First-principles data

## aqueous [Au(C2H3N3)2]⁺, linear, singlet, ligand bound by 2 ring N, protonated at ring N ×2; ligand, in any protonation state: 1,2,4-triazole
B3LYP-D4/C-PCM with 12 explicit outer waters results
mean length of the bonds between Au and the ligand's endocyclic N: 2.030 Å
H-bond count with outer waters (solute as donor): 2
number of H-bonds accepted by the solute from the outer waters: 2